{"formula": "oxidative attack by aqueous H2SO5 on the Ge–H bond of the Ge model cluster GeH(GeH3)2-H", "case": "1 mol dm⁻³ preassociated etchant, 3 further water molecules treated explicitly, oxidation in one elementary step", "xc": "ωB97M-V/SMD//B3LYP-D4", "remark": "this method missed its lab check; probably too high, as this functional overestimates saddles with a long O-O bond", "electronic energy of the transition state relative to the separated reactants (Ge-O forms, H-O forms, Ge-H breaks and O-O breaks) [kJ/mol]": 78.1}
{"formula": "oxidative attack by aqueous H2O2 on the Ge–H bond of the Ge model cluster GeH(GeH3)2-H", "case": "1 further explicit water, etchant at 1 mol/L, one-step oxidation", "xc": "ωB97M-V/SMD//B3LYP-D4", "remark": "this method missed its lab check; probably too high, as this functional overestimates saddles with a long O-O bond", "electronic energy of the transition state relative to the separated reactants (Ge-O forms, H-O forms, Ge-H breaks and O-O breaks) [kJ/mol]": 131.2}
{"formula": "aqueous oxidation of the Ge-H bond of GeH(GeH3)2-H (a cluster model of germanium) by H2O2 with F⁻", "case": "1 mol dm⁻³ preassociated etchant, 3 further water molecules treated explicitly, oxidation in one elementary step", "xc": "ωB97M-V/SMD//B3LYP-D4", "remark": "this method missed its lab check; probably too high, as this functional overestimates saddles with a long O-O bond", "electronic energy of the transition state relative to the separated reactants (Ge-O forms, H-O forms, Ge-H breaks, O-O breaks and H transfer) [kJ/mol]": 124.4}
{"formula": "aqueous-phase oxidation of the germanium–hydrogen bond of Ge(GeH3)2(OH)-H, a cluster representing germanium, by peroxyacetic acid", "case": "extra explicit H2O: 3, etchant: 1 mol/L, mechanism: one-step oxidation", "xc": "ωB97M-V/SMD//B3LYP-D4", "remark": "this method missed its lab check; probably too high, as this functional overestimates saddles with a long O-O bond", "electronic energy of the transition state relative to the separated reactants (Ge-O forms, H-O forms, Ge-H breaks and O-O breaks) [kJ/mol]": 64.9}
{"formula": "Si–Si bond-breaking reaction of SiH2(SiH3)-SiH3, a cluster model for silicon, with HF plus HCl in water", "case": "with 3 extra waters treated explicitly, 1 mol L⁻¹ preassembled etchant, direct pathway involving no adduct", "xc": "ωB97M-V/SMD//B3LYP-D4", "remark": "this method missed its lab check", "electronic energy of the transition state relative to the separated reactants (Si-F forms, Si-Si breaks and 3 H transfers) [kJ/mol]": 77.9, "product complex (PC) electronic energy relative to infinitely separated reactants [kJ/mol]": -115.7}
{"formula": "aqueous oxidation of the Ge-H bond of GeH(GeH3)2-H (a cluster model of germanium) by peracetic acid with HF", "case": "1 mol dm⁻³ preassociated etchant, 3 further water molecules treated explicitly, oxidation in one elementary step", "xc": "ωB97M-V/SMD//B3LYP-D4", "remark": "this method missed its lab check; probably too high, as this functional overestimates saddles with a long O-O bond", "electronic energy of the transition state relative to the separated reactants (Ge-O forms, H-O forms, Ge-H breaks and O-O breaks) [kJ/mol]": 78.0}
{"formula": "the aqueous oxidation of the Ge-Si bond of GeH2(SiH3)-SiH3 (a cluster model of SiGe) by H2O2 with H3O⁺", "case": "3 further explicit waters, etchant at 1 mol/L, its parts already together, one-step oxidation", "xc": "ωB97M-V/SMD//B3LYP-D4", "remark": "this method missed its lab check; probably too high, as this functional overestimates saddles with a long O-O bond", "electronic energy of the transition state relative to the separated reactants (Ge-O forms, Si-O forms, Ge-Si breaks, O-O breaks and 2 H transfers) [kJ/mol]": 100.0}